Task: estimate the r2SCAN+rVV10 result for the 8-formula-unit perovskite BaTiO<sub>3</sub> cell containing 1 Ca in place of Ti and 1 vacant O site (lowest arrangement found, stress-free, space group P1, pseudocubic axes a ≤ b ≤ c) (remark: not checked against measurements; functionals give different space groups; the cell is polar, so this may be a frozen ferroelectric's response; includes local shifts around the defects).
Answer: ionic polarization from formal charges 21.4 μC/cm²